Calculated properties

| formula | symmetry | method | result |
|---|---|---|---|
| CuAuF4 | I4/mcm, no. 140 | r²SCAN | total magnetic moment per atom 0.00 μB/atom |
| Rh8Zn | I4/mmm | r²SCAN | rhodium 4d density of states at the Fermi energy per eV per rhodium atom 1.32; zinc 3d density of states at the Fermi energy per eV per zinc atom 0.036 |
| C16H16HgN2O8S2 | P-1, no. 2 | r²SCAN+rVV10 shifted to the HSE06 gap | RI (long-wavelength limit) 1.85; ion-clamped dielectric constant 3.41; optical constant n at 589 nm 1.90; long-wavelength Δn 0.417; optical birefringence at 589 nm 0.473; reciprocal dispersive power 20 |
| ScCmO4 | P4/mmm, no. 123 | r²SCAN | mean atomic volume 11.7 Å³/atom |